At the PBEsol level, MgCdCuO3 [Cm, #8] shows a density of states within about 0.4 eV of the Fermi level of 0.416 states/eV per atom, a spin polarisation near the Fermi level of -30.76 % and a largest spin moment on one atom of 0.453 μB. According to PBE, sulfur incorporated on the carbon sublattice in TiMoC [P3m1, #156] (1 in 9) has a density of states within about 0.4 eV of the Fermi level of 0.591 states/eV per atom. According to PW91, ordered Hf1.5Ti0.5CN [P4mm, #99] has a density of states within about 0.4 eV of the Fermi level of 0.241 states/eV per atom. At the PBEsol level, a neutral native manganese interstitial in Na2Mn2CS [P4mm, #99] (24-atom cell) (remark: doubtful) shows a density of states within about 0.4 eV of the Fermi level of 0.584 states/eV per atom, a spin polarisation near the Fermi level of -14.73 %, a net spin moment of the cell of 7.02 μB and a largest spin moment on one atom of 1.529 μB. At the PBEsol level, ordered Zr0.5Ti1.5CrN3 [P2/m, #10] shows a density of states within about 0.4 eV of the Fermi level of 0.434 states/eV per atom, a spin polarisation near the Fermi level of -11.14 % and a largest spin moment on one atom of 1.948 μB. At the PW91 level, phosphorus incorporated on the carbon sublattice in ZrTi2C [P63/mmc, #194] (12.5% P) shows a density of states within about 0.4 eV of the Fermi level of 0.893 states/eV per atom. At the PBE level, α-Hf shows a density of states within about 0.4 eV of the Fermi level of 0.877 states/eV per atom. At the SCAN level, a two-dimensional (2D) nanosheet of TaWS4 shows a density of states within about 0.4 eV of the Fermi level of 0.377 states/eV per atom.